First-principles data

Formula & Space group & System & Functional & Remark & Result \\
\hline
CoTi4 & No. 87 & (100) slab, 14.0 Å film & BLYP & doubtful: it includes the strain energy of another functional's geometry & surface energy 1.53 J/m² \\
Al6Sc2Y & No. 191 & (10-10) slab, 20.1 Å film & r²SCAN & - & average DOS within approximately ±0.2 eV of the Fermi level 0.431 states/eV per atom \\
Ca3Au2Zn9 & C2/m & - & r²SCAN & - & cell length a 13.89 Å; b-axis lattice constant 8.937 Å; c 4.358 Å \\
Ag3As2Cs2Rb & No. 166 & - & PBEsol & - & bulk modulus 22 GPa \\
Au2PdSn2 & No. 15 & neutral Pd self-interstitial (Pd(i)), 30-atom cell & HSE06 & - & average DOS within approximately ±0.4 eV of the Fermi level 0.299 states/eV per atom \\
MoP & I41md & (110) surface, 7.9 Å film & PBEsol & - & surface energy 2.21 J/m² \\
NV2Zn & No. 166 & - & PBEsol & - & average DOS within approximately ±0.4 eV of the Fermi level 0.672 states/eV per atom \\
N2SbU2 & No. 139 & (101) slab, 3.6 Å film & PBEsol & - & net magnetization 0.60 μB per atom \\
Ge4S3SeSn4Te4 & No. 8 & - & rev-vdW-DF2 & - & theoretical bandgap 0.32 eV \\
C4HfSiTi6 & No. 187 & neutral Ti-site vacancy (V(Ti)) (site 3 of 3), 48-atom cell, from the pure elements & PBEsol & - & formation energy E_f 7.82 eV \\
HfSe6TaTi & No. 156 & neutral Se-site vacancy (V(Se)) (site 4 of 6), 36-atom cell, from the pure elements & r²SCAN & doubtful: it includes the strain energy of another functional's geometry & formation energy E_f 2.38 eV \\
BeCu2Br4 & I-42m & (100) surface, 11.2 Å film & r²SCAN & - & surface energy 0.15 J/m² \\
TiMoAlC & P63mc & - & r²SCAN & - & average DOS within approximately ±0.4 eV of the Fermi level 0.415 states/eV per atom \\
CaBi2O4 & Fdd2 & (010) surface, 8.9 Å film & BEEF-vdW & doubtful: it includes the strain energy of another functional's geometry & surface energy 0.59 J/m² \\
AlIn3N2P2 & No. 25 & neutral In-site vacancy (V(In)) (site 2 of 2), 32-atom cell & PBEsol & - & average DOS within approximately ±0.4 eV of the Fermi level 0.296 states/eV per atom \\
Cd2SSe2TeZn2 & No. 38 & - & PBEsol & - & hole conductivity effective mass (directional harmonic mean) 0.153 mₑ; Cd4SSe2Te–Zn4SSe2Te mixing energy (Amm2 endmembers as reference) 13.64 meV/atom; Voigt–Reuss–Hill shear modulus 20.23 GPa; VRH Young's modulus 54.16 GPa; highest zone-center phonon frequency of the computed cell 254.2 1/cm; Poisson's ratio (Voigt–Reuss–Hill average) 0.338 \\
alpha-tin & No. 227 & substitutional Pd atom (Pd(Sn)), 1 in 32 & MACE-MPA-0 (machine-learned potential) & - & ΔE_sub -0.14 eV \\
AlCuMnPt & No. 216 & - & PBEsol & - & softest optical mode frequency at q = 0 (negative if unstable) 113.0 1/cm \\
AgNbS4Ta & - & neutral antisite Ag on the Nb sublattice (Ag(Nb)) in a sheet, 28-atom cell & r²SCAN & doubtful & E_vac − EF 5.55 eV \\
Mo2Nb2S10W & - & vanadium atom occupying a Mo lattice site (site 2 of 2) in a sheet, 1 in 4 & HSE06 & - & E_vac − EF 6.15 eV \\
VRh3 & Pm-3m & Mn substituting for Rh, 1 in 24 & PBEsol & - & ΔE_sub 0.37 eV \\
MgZrRh & Pnma & Ir substituting for Rh, 1 in 8 & PBEsol & - & average DOS within approximately ±0.4 eV of the Fermi level 0.601 states/eV per atom \\
Cu5Ge & Cmmm & (100) surface, 3.6 Å film & r²SCAN & doubtful & average DOS within approximately ±0.2 eV of the Fermi level 0.379 states/eV per atom \\
BaCd2Cr4O16Sr & No. 115 & - & HSE06 & - & D_calc 4.243 g/cm^3; average nearest-neighbor distance ⟨dNN⟩ 1.771 Å; cell length a 7.407 Å; c 6.519 Å; Sr–neighbour distance averaged over the 8 closest atoms 2.556 Å; Ba–neighbour distance averaged over the 8 closest atoms 2.604 Å \\
Ba3Fe2O5Te & No. 123 & - & r²SCAN & not the ground state & cell length a 4.063 Å; c 12.10 Å \\
Ga2Ni5Pt & No. 139 & Pb atom occupying a Ga lattice site (Pb(Ga)), 1 in 8 & PBEsol & - & average DOS within approximately ±0.4 eV of the Fermi level 0.972 states/eV per atom; degree of spin polarisation around EF -25.78 %; total magnetization of the cell 5.403 Bohr magnetons; highest spin magnetic moment among all atomic sites 0.346 Bohr magnetons \\
Br5Cs2In & No. 107 & - & PBEsol & - & bulk modulus 10 GPa \\
Ga2Al3P3Sb2 & Imm2 & (100) surface, 8.1 Å film & r2SCAN+SOC & doubtful: it includes the strain energy of another functional's geometry & surface energy 0.71 J/m² \\
TaCo5 & Cmmm & (100) surface, 5.3 Å film & PBEsol & - & net magnetization 1.01 μB per atom \\
Au13In3 & No. 187 & Mg atom occupying an In lattice site (Mg(In)) (site 1 of 2), 1 in 6 & PBEsol & doubtful & ΔE_sub -1.12 eV \\
F6IrNaRb & No. 149 & neutral H in an interstitial position (H(i)), 27-atom cell & PBE0 & - & theoretical largest energy gap near the Fermi level 2.369 eV; theoretical HOMO-LUMO energy gap ΔEHL 0.628 eV; total magnetization of the cell 2 Bohr magnetons; highest spin magnetic moment among all atomic sites 0.636 Bohr magnetons \\
Cs2F6KNi & No. 225 & (110) slab, 12.5 Å film & r²SCAN & - & average nearest-neighbor distance ⟨dNN⟩ 2.184 Å; film thickness t from the outermost nuclear positions 11.74 Å; shortest interatomic distance d_min 1.787 Å \\